{"compound": "sodium gold selenide (NaAuSe)", "space_group": "P6₃/mmc", "system": "(112̄0) facet, 8.8 Å thick film", "method": "revPBE+D3", "remark": "doubtful: it includes the strain energy of another functional's geometry", "surface energy [J/m2]": 0.50}
{"compound": "InAl4P5", "space_group": "R3m", "system": "(11-20) surface, 7.8 Å film", "method": "PBE+D3", "remark": "doubtful: it includes the strain energy of another functional's geometry", "surface energy [J/m2]": 0.96}
{"compound": "CoWP", "space_group": "Pnma", "system": "(010) surface, 7.5 Å film", "method": "DFT (PBE)", "surface energy [J/m2]": 2.50}
{"compound": "Nb3V", "space_group": "Pmma", "system": "(100) surface, 9.6 Å film", "method": "r2SCAN meta-GGA", "remark": "doubtful: it includes the strain energy of another functional's geometry", "surface energy [J/m2]": 2.37}
{"compound": "hafnium titanium niobium nitride (HfTiNbN₃)", "space_group": "Imm2", "system": "(0 1 0) facet, 4.4 Å thick film", "method": "PET-OMat-S (machine-learned potential)", "surface energy [J/m2]": 1.16}
{"compound": "β-germanium nitride", "system": "(0001) facet, 7.8 Å thick film", "method": "PET-OMAD-S (machine-learned potential)", "surface energy [J/m2]": 2.10}
{"compound": "CrB-type yttrium monosilicide", "space_group": "Cmcm", "system": "(1 0 0) facet, 4.3 Å thick film", "method": "PET-OMAD-S (machine-learned potential)", "surface energy [J/m2]": 1.52}
{"compound": "ordered TiSe₀.₅S₀.₅", "space_group": "P6̄m2", "system": "(112̄0) facet, 11.5 Å thick film", "method": "PW91", "remark": "doubtful: it includes the strain energy of another functional's geometry", "surface energy [J/m2]": 1.02}
{"compound": "TiSi", "space_group": "Cmmm", "system": "(100) surface, 3.6 Å film", "method": "PET-MAD-S 1.6 (machine-learned potential)", "surface energy [J/m2]": 1.73}
{"compound": "ε-iron monosilicide", "system": "(0 0 1) facet, 6.7 Å thick film", "method": "BLYP", "remark": "doubtful: it includes the strain energy of another functional's geometry", "surface energy [J/m2]": 1.60}
{"compound": "TaNbRu2", "space_group": "P2/m", "system": "(100) surface, 13.5 Å film", "method": "r2SCAN meta-GGA", "remark": "doubtful: it includes the strain energy of another functional's geometry", "surface energy [J/m2]": 2.33}
{"compound": "Au-Cu-Sn compound AuCuSn₈", "space_group": "C222", "system": "(0 1 0) facet, 11.6 Å thick film", "method": "DFT (PBEsol)", "surface energy [J/m2]": 0.43}
{"compound": "ruthenium cobalt silicide (RuCoSi₂)", "space_group": "P2₁", "system": "(0 0 1) facet, 9.1 Å thick film", "method": "r2SCAN meta-GGA", "remark": "doubtful: it includes the strain energy of another functional's geometry", "surface energy [J/m2]": 2.17}
{"compound": "gold bismuth telluride (AuBiTe₄)", "space_group": "P2/m", "system": "(1 0 0) facet, 5.9 Å thick film", "method": "PET-MAD-S 1.6 (machine-learned potential)", "surface energy [J/m2]": 0.35}
{"compound": "In₃P₂Sb", "space_group": "I4̄m2", "system": "(1 0 0) facet, 8.6 Å thick film", "method": "DFT (PBE)", "remark": "doubtful: it includes the strain energy of another functional's geometry", "surface energy [J/m2]": 0.44}
{"compound": "AgGaAsBr", "space_group": "Cc", "system": "(0 1 0) facet, 8.3 Å thick film", "method": "SevenNet-0 (machine-learned potential)", "surface energy [J/m2]": 0.10}
{"compound": "tungsten vanadium nitride (WVN₂)", "space_group": "P3̄m1", "system": "(101̄0) facet, 4.9 Å thick film", "method": "DFT (PBE)", "surface energy [J/m2]": 2.01}
{"compound": "pyrite-type zinc diselenide", "system": "(1 1 0) facet, 4.5 Å thick film", "method": "WC", "remark": "doubtful: it includes the strain energy of another functional's geometry", "surface energy [J/m2]": 0.46}
{"compound": "ZrTiGe2", "space_group": "P-6m2", "system": "(11-20) surface, 7.9 Å film", "method": "PET-OMat-S (machine-learned potential)", "surface energy [J/m2]": 1.61}
{"compound": "ordered Ta₀.₅Nb₀.₅W", "space_group": "C2/c", "system": "(0 0 1) facet, 4.6 Å thick film", "method": "PET-OMAD-S (machine-learned potential)", "surface energy [J/m2]": 2.85}
{"compound": "MoSi2-type Hf₂Cu", "space_group": "I4/mmm", "system": "(1 1 0) facet, 6.6 Å thick film", "method": "DFT (PBE)", "remark": "doubtful: it includes the strain energy of another functional's geometry", "surface energy [J/m2]": 1.95}
{"compound": "pyrite-type PtP2", "space_group": "Pa-3", "system": "(001) surface, 8.6 Å film", "method": "MACE-MPA-0 (machine-learned potential)", "surface energy [J/m2]": 1.25}
{"compound": "fluorite-type Al₂Cu", "system": "(1 1 0) facet, 10.2 Å thick film", "method": "DFT (PBE)", "surface energy [J/m2]": 1.22}
{"compound": "wurtzite AlAs", "space_group": "P63mc", "system": "(11-20) surface, 6.0 Å film", "method": "PET-OMat-S+D3(BJ) (machine-learned potential)", "surface energy [J/m2]": 0.91}
{"compound": "Ni-Al compound NiAl₅", "space_group": "Cmmm", "system": "(1 0 0) facet, 5.9 Å thick film", "method": "EAM (force field)", "surface energy [J/m2]": 1.14}
{"compound": "Hf₂CN", "space_group": "P4/mmm", "system": "(1 1 0) facet, 4.6 Å thick film", "method": "DFT (PBE)", "remark": "doubtful: it includes the strain energy of another functional's geometry", "surface energy [J/m2]": 1.76}
{"compound": "sodium zinc antimonide", "space_group": "P4/nmm", "system": "(1 0 0) facet, 11.2 Å thick film", "method": "DFT (PBE)", "surface energy [J/m2]": 0.34}
{"compound": "PbSnSeTe", "space_group": "R3m", "system": "(112̄0) facet, 6.6 Å thick film", "method": "DFT-LDA", "remark": "doubtful: it includes the strain energy of another functional's geometry", "surface energy [J/m2]": 0.50}
{"compound": "Ir-Pd compound Ir₂Pd", "space_group": "I4/mmm", "system": "(1 0 0) facet, 6.9 Å thick film", "method": "PET-OMAD-S (machine-learned potential)", "surface energy [J/m2]": 2.72}
{"compound": "platinum nickel silicide (PtNiSi₂)", "space_group": "Pmn2₁", "system": "(1 0 0) facet, 7.0 Å thick film", "method": "DFT (PBE)", "remark": "doubtful: it includes the strain energy of another functional's geometry", "surface energy [J/m2]": 1.68}
{"compound": "PdNiGe2", "space_group": "Pmc21", "system": "(010) surface, 6.0 Å film", "method": "DFT (PBEsol)", "surface energy [J/m2]": 1.67}
{"compound": "Ru-Rh-Ag-Al compound RuRhAgAl", "space_group": "F4̄3m", "system": "(1 1 0) facet, 6.6 Å thick film", "method": "r2SCAN meta-GGA", "remark": "doubtful: it includes the strain energy of another functional's geometry", "surface energy [J/m2]": 1.74}